{"compound": "a-SiO2 with a surface OH coverage of 4.1 per nm²", "system": "reaction O-[C3H9Si]* + Zr(NMe2)4 → O-Zr(NMe2)3* + [C3H9Si]NMe2 (Zr(NMe2)4 = tetrakis(dimethylamido)zirconium) at a full inhibitor layer of (dimethylamino)trimethylsilane (bound by SiMe3(NMe2) + H* → SiC3H9* + C2H7N; 2.8 per nm²), less one molecule per cell,, 1.45 nm² cell, gas at 10 Pa", "method": "transition-state theory on r²SCAN+rVV10", "remark": "not checked against measurements; one patch of a glass that a learned potential made; the slab has a lower form; with estimated vibrations", "log10 of the prefactor of the reaction from the adsorbed state in s⁻¹ (250 °C)": 9.9, "log10 of the rate constant of the reaction from the adsorbed state in s⁻¹ (250 °C)": -11.4}